* tungsten substituting for gallium near the interface of amorphous Al2O3 on amorphous InGaZnO4, distance to interface 2 = 0.6 Å, in a-InGaZnO4, O coordination number 5: TASK (remark: one site in one model; shallow levels aren't counted) stable charge with the Fermi level at the VBM of amorphous InGaZnO4 3 e, stable charge with the Fermi level at the CBM of amorphous InGaZnO4 2 e
* interstitial oxygen near the interface between amorphous SiO2 and amorphous InGaZnO4 in model 2, 6.3 Å into the amorphous InGaZnO4 from interface 2, bonded to 1 Ga + 1 In + 1 Zn at charge +2, bonded to 1 Ga + 1 In + 1 Zn at charge -2: TASK (remark: one site in one model; shallow levels aren't counted; the defect moves or rebonds away from this site; its depth differs with its charge) stable charge with the Fermi level at the VBM of amorphous InGaZnO4 1 e, stable charge with the Fermi level at the CBM of amorphous InGaZnO4 -2 e